Simulation summary

formula, system, theory, remark, calculated energy gap (counting any defect levels) [eV]
polar orthorhombic (Pca21) HfO2 with B on 12.5% of the cation sites and compensating vacancies on 3.12% of the O sites, "zero pressure, one Hf28B4O62 SQS", r2SCAN, not checked against measurements, 4.42
"antipolar orthorhombic (Pbca) ZrO2 with Ce on 12.5% of the cation sites, with the dopants filling adjacent cation planes in turn, normal to the polar phase's c axis", "stress-free, Zr28Ce4O64 cell", r2SCAN, not checked against measurements, 2.36